{"formula": "gas-phase reaction RhCl(PF3)2 → Rh(PF3)2 + Cl", "xc": "PBE0-D3(BJ)", "Rh-Cl bond length to the leaving ligand in the reactant [Å]": 2.232, "total Mayer-Wiberg bond order to the leaving ligand": 0.53, "relaxed bond force constant k_relaxed for the bond that dissociates [N/m]": 220, "q_Bader(LG), reactant (LG = leaving group) [e]": -0.53, "bond snapping energy (electronic, unrelaxed fragments) [kJ/mol]": 392}